Calculations on CH₂OH adsorbed on Rh(211) already carrying 5.6 Cl adatoms per square nanometre (periodic surface cell of 1.07 square nanometres) with rev-vdW-DF2 (remark: this method missed its lab check on clean surfaces) yield a formation energy referenced to gas-phase CH₄, H₂O and H₂ of 1.03 eV and an E_ads − E_ads(clean surface), positive if weaker of 0.47 eV.